Relaxed structures from a DFT study of atomic O adsorbed on Al-terminated NiAl(100)

They can include metastable forms and reference structures, such as a clean host or a free molecule. Learned potentials proposed many of the starting structures, and made any amorphous part.

A slab (Al48Ni36O), relaxed in rev-vdW-DF2 with the first 48 atoms held:
85
Lattice="10.3862 0 0 -3.9947 9.5872 0 0 0 22.5" pbc="T T F"
Al 1.997 0.4 6
Al 5.992 1.198 6
Al -0.399 1.997 6
Al 3.595 2.796 6
Al 7.59 3.595 6
Al 1.198 4.394 6
Al 5.193 5.193 6
Al -1.198 5.992 6
Al 2.796 6.791 6
Al 6.791 7.59 6
Al 0.399 8.389 6
Al 4.394 9.188 6
Ni 0 0 7.44
Ni 3.995 0.799 7.44
Ni 7.989 1.598 7.44
Ni 1.598 2.397 7.44
Ni 5.593 3.196 7.44
Ni -0.799 3.995 7.44
Ni 3.196 4.794 7.44
Ni 7.19 5.593 7.44
Ni 0.799 6.392 7.44
Ni 4.794 7.19 7.44
Ni -1.598 7.989 7.44
Ni 2.397 8.788 7.44
Al 1.997 0.4 8.881
Al 5.992 1.198 8.881
Al -0.399 1.997 8.881
Al 3.595 2.796 8.881
Al 7.59 3.595 8.881
Al 1.198 4.394 8.881
Al 5.193 5.193 8.881
Al -1.198 5.992 8.881
Al 2.796 6.791 8.881
Al 6.791 7.59 8.881
Al 0.399 8.389 8.881
Al 4.394 9.188 8.881
Ni 0 0 10.321
Ni 3.995 0.799 10.321
Ni 7.989 1.598 10.321
Ni 1.598 2.397 10.321
Ni 5.593 3.196 10.321
Ni -0.799 3.995 10.321
Ni 3.196 4.794 10.321
Ni 7.19 5.593 10.321
Ni 0.799 6.392 10.321
Ni 4.794 7.19 10.321
Ni -1.598 7.989 10.321
Ni 2.397 8.788 10.321
Al 2.006 0.383 11.77
Al 6.041 1.205 11.778
Al -0.398 1.999 11.774
Al 3.614 2.795 11.77
Al 7.571 3.597 11.77
Al 1.197 4.392 11.774
Al 5.144 5.186 11.778
Al -1.207 6.008 11.77
Al 2.774 6.757 11.798
Al 6.778 7.638 11.778
Al 0.412 8.341 11.778
Al 4.417 9.221 11.797
Ni 4.09 0.735 13.186
Ni 1.628 2.377 13.154
Ni -0.828 4.014 13.154
Ni 7.095 5.656 13.186
Ni 4.761 7.213 13.23
Ni 2.43 8.767 13.23
Ni 5.592 3.196 13.275
Ni -1.598 7.989 13.275
Ni 0.037 0.132 13.391
Ni 8.098 1.683 13.392
Ni 3.088 4.708 13.392
Ni 0.762 6.259 13.392
Al 2.103 0.416 14.611
Al 6.045 1.189 14.603
Al 3.621 2.692 14.611
Al 7.564 3.7 14.61
Al 5.14 5.203 14.603
Al -1.305 5.975 14.611
Al 2.794 6.787 14.64
Al 6.762 7.635 14.603
Al 0.429 8.344 14.603
Al 4.397 9.192 14.639
Al -0.337 2.09 14.778
Al 1.137 4.301 14.775
O 0.401 3.196 15.93

A slab (Al48Ni36O), relaxed in rev-vdW-DF2 with the first 48 atoms held:
85
Lattice="10.3862 0 0 -3.9947 9.5872 0 0 0 22.5" pbc="T T F"
Al 1.997 0.4 6
Al 5.992 1.198 6
Al -0.399 1.997 6
Al 3.595 2.796 6
Al 7.59 3.595 6
Al 1.198 4.394 6
Al 5.193 5.193 6
Al -1.198 5.992 6
Al 2.796 6.791 6
Al 6.791 7.59 6
Al 0.399 8.389 6
Al 4.394 9.188 6
Ni 0 0 7.44
Ni 3.995 0.799 7.44
Ni 7.989 1.598 7.44
Ni 1.598 2.397 7.44
Ni 5.593 3.196 7.44
Ni -0.799 3.995 7.44
Ni 3.196 4.794 7.44
Ni 7.19 5.593 7.44
Ni 0.799 6.392 7.44
Ni 4.794 7.19 7.44
Ni -1.598 7.989 7.44
Ni 2.397 8.788 7.44
Al 1.997 0.4 8.881
Al 5.992 1.198 8.881
Al -0.399 1.997 8.881
Al 3.595 2.796 8.881
Al 7.59 3.595 8.881
Al 1.198 4.394 8.881
Al 5.193 5.193 8.881
Al -1.198 5.992 8.881
Al 2.796 6.791 8.881
Al 6.791 7.59 8.881
Al 0.399 8.389 8.881
Al 4.394 9.188 8.881
Ni 0 0 10.321
Ni 3.995 0.799 10.321
Ni 7.989 1.598 10.321
Ni 1.598 2.397 10.321
Ni 5.593 3.196 10.321
Ni -0.799 3.995 10.321
Ni 3.196 4.794 10.321
Ni 7.19 5.593 10.321
Ni 0.799 6.392 10.321
Ni 4.794 7.19 10.321
Ni -1.598 7.989 10.321
Ni 2.397 8.788 10.321
Al 1.989 0.433 11.78
Al 6.009 1.283 11.841
Al -0.36 1.942 11.758
Al 3.598 2.818 11.804
Al 7.557 3.597 11.793
Al 1.256 4.394 11.774
Al -1.208 5.993 11.76
Al 2.779 6.774 11.771
Al 6.771 7.538 11.767
Al 0.398 8.397 11.757
Al 4.372 9.207 11.76
Al 5.192 5.134 11.864
Ni -0.743 3.925 12.945
Ni 3.974 0.766 13.225
Ni 0.757 6.405 13.243
Ni 4.702 7.182 13.209
Ni -1.619 7.993 13.183
Ni 2.391 8.81 13.173
Ni 6.348 9.489 13.164
Ni 8.082 1.659 13.397
Ni 7.272 5.597 13.368
Ni 1.751 2.552 13.53
Ni 3.056 4.872 13.451
Ni 6.096 3.306 13.791
Al 2.005 0.359 14.593
Al -0.253 1.826 14.589
Al 3.869 2.855 14.554
Al 6.74 7.612 14.646
Al 0.416 8.435 14.65
Al 4.389 9.161 14.621
Al 6.023 1.117 14.656
Al 0.846 4.45 14.721
Al 5.174 5.302 14.664
Al -1.191 6.233 14.709
Al 2.71 6.878 14.677
Al 8.181 3.749 14.838
O -0.817 4.757 15.723
